Compound & System & Method & Remark & Initial-state O 1s binding energy relative to the average for oxygen in the defect-free film [eV] & Initial-state chemical shift of the O 1s XPS binding energy from the same atom's defect-free value [eV] \\
\hline
low-density amorphous InGaZnO4 (5.24 g/cm³) & O atom (bonded to 2 In and 2 Zn; 3.76 Å from the defect) at an O vacancy (charge +2; the missing O was bonded to 2 In and 1 Zn; nearest metals In at 2.0 Å, In at 2.1 Å, Zn at 2.3 Å, Ga at 3.1 Å and Zn at 3.2 Å) & DFT-r2SCAN & not checked against measurements; a learned potential made the glass; includes a lasting rearrangement of the glass; without the cell's charged background, about 0.2 eV higher per unit of positive charge; with the core hole its sign may differ & 0.32 & -0.24 \\
amorphous In-Ga-Zn oxide (In:Ga:Zn = 1:3:2) & O atom (bonded to 2 Ga and 2 Zn; 2.77 Å from the defect) at an O vacancy holding one H (charge -1; as H on metal; the missing O was bonded to 1 In and 2 Ga; nearest metals Ga at 1.8 Å, Ga at 2.0 Å, Ga at 2.8 Å, In at 3.0 Å and Zn at 3.3 Å) & DFT-r2SCAN & not checked against measurements; a learned potential made the glass; metals trap two of the electrons, and in HSE06 such forms are almost never as stable as charge +1; includes a lasting rearrangement of the glass; without the cell's charged background, about 0.2 eV higher per unit of positive charge; with the core hole its sign may differ & 0.21 & -0.37 \\